Q: What does DFT (PBEsol) give for the (110) surface of AgP3O8 [C2/m] (12.3 Å film)?
A: The surface energy is 1.32 J/m2.

Q: What does HSE06 hybrid DFT give for Sb_{S} in Na₂Al₂SSe₃ [C2, no. 5] (1 out of 6) (remark: doubtful: it includes the strain energy of another functional's geometry)?
A: The substitution energy is 3.27 eV.

Task: estimate the r2SCAN meta-GGA result for Hf_{Ta} in Ta₂CoAl₃ [R3̄m, no. 166] (1 out of 8).
Answer: substitution energy -0.08 eV

Task: estimate the DFT-LDA result for HgGeS(112̄0) surface [P3m1, no. 156] (10.7 Å thick layer) (remark: doubtful: it includes the strain energy of another functional's geometry).
Answer: surface energy 0.26 J/m2

Q: What does DFT (PBEsol) give for Mn₆BGe₂ [P6̄2m, no. 189]?
A: The formation energy is -0.21 eV/atom.

Q: What does TM give for Ti₄Si₂CdSb₅ [Amm2, no. 38] (intermediate pair) (remark: doubtful: it includes the strain energy of another functional's geometry)?
A: The interaction energy of the pair (negative for attraction) is 0.266 eV.

Q: What does rev-vdW-DF2 give for Nb3B2 [P4/mbm]?
A: The density of states within about 0.4 eV of the Fermi level is 0.320 states/eV per atom.

Task: estimate the DFT (PBEsol) result for Ag₂PdCoF₆ [P1̄, no. 2] (remark: without LO-TO splitting).
Answer: highest zone-center phonon frequency 523 cm-1

Task: estimate the PET-MAD-S 1.6 (machine-learned potential) result for In6BiSb2Se3 [C2/m].
Answer: bulk modulus 56 GPa

Q: What does r²SCAN+rVV10 give for YbTl₃(111) surface [Pm3̄m, no. 221] (10.9 Å thick layer)?
A: The work function is 3.75 eV.

Task: estimate the PBEsol+DMFT result for CuFeCoSnGe [Pmma, no. 51].
Answer: largest lasting moment of a d shell in the paramagnet 0.848 μB, largest instantaneous moment of a d shell 1.890 μB and mass enhancement of the quasiparticles 1.867

Task: estimate the PET-MAD-S 1.6 (machine-learned potential) result for a neutral B-on-N antisite in Ti2BN [Cmcm] (32-atom cell, from the pure elements).
Answer: formation energy 2.75 eV

Q: What does r²SCAN+D3(BJ) give for a two-dimensional structure of MnRuSe₂ [P4̄m2, no. 115] (2L) (remark: doubtful)?
A: The density of states within about 0.2 eV of the Fermi level is 0.439 states/eV per atom, the spin polarisation near the Fermi level is 18.17 % and the largest spin moment on one atom is 3.400 μB.

Q: What does mBEEF give for a neutral Li vacancy in NaLiMnS2 [P1] (30-atom cell, from the pure elements) (remark: doubtful: it includes the strain energy of another functional's geometry)?
A: The formation energy is 3.33 eV.

Task: estimate the SevenNet-0 (machine-learned potential) result for neutral V_{Zr} in tetragonal zirconium oxysulfide (24-atom supercell, elemental reference states).
Answer: formation energy 8.14 eV

Task: estimate the HSE06 hybrid DFT result for Mg₂Ag₃In(101̄0) surface [P3̄m1, no. 164] (16.2 Å thick layer).
Answer: density of states within about 0.2 eV of the Fermi level 0.257 states/eV per atom